[r2SCAN] tetragonal Ta2Ru4SnGe (space group I4_1/amd, no. 141): volume = 15.3 Å³/atom